Calculated properties

WCrO6 (P4/mmm); revPBE; V/N 13.2 Å3/atom
ordered Ta0.5Nb0.5C (#123); WC; V/N 11.0 Å3/atom